Computed values

Formula & Space group & System & experimental value & Theory & Remark & Result \\
\hline
In2SSeTe & R3m & on the lattice of Sb2SSeTe & - & HSE06 & - & calculated VBM–CBM gap 0.00 eV \\
monoclinic Ta4WMo3N8 & C2/m, monoclinic & +1.5% isotropic strain within the (010) plane & - & PBEsol & - & DOS within ~0.4 eV of EF 0.415 states/eV per atom; E_strained − E_unstrained 9.819 meV per atom; average in-plane normal stress (+ tensile, − compressive) 10.08 GPa \\
rhombohedral Na2Mn3NbO8 & R-3m, rhombohedral & - & - & RPBE+U & not the ground state & DOS within ~0.4 eV of EF 0.295 states/eV per atom; spin polarization near EF 100 %; max. atomic spin moment ms 3.936 μ_B \\
tetragonal MnFeCo2 & P4mm, tetragonal & uniaxially strained by +1% along [100] & - & r2SCAN & - & calculated VBM–CBM gap 0.00 eV \\
trigonal W2Ti2Se7Te & P3m1, trigonal & - & - & rev-vdW-DF2 & - & DOS within ~0.4 eV of EF 0.390 states/eV per atom \\
rhombohedral lithium bismuthate & R-3c, rhombohedral & -2% isotropic strain within the (0001) plane & unstrained LiBiO3 (Pccn): optical gap = 1.8 eV (diffuse reflectance) & PBE0@PBE & - & calculated VBM–CBM gap 2.28 eV \\
orthorhombic AuAg2Bi2 & Cmce, orthorhombic & +1.2% isotropic strain within the (100) plane & - & PET-OMAD-S (machine-learned potential) & - & mean atomic volume 22.6 Å^3/atom \\
monoclinic Mg3Zn5O8 & Pm, monoclinic & uniaxially strained by +1% along [001] & - & HSE06@PBE & - & calculated Eg (direct) 3.381 eV \\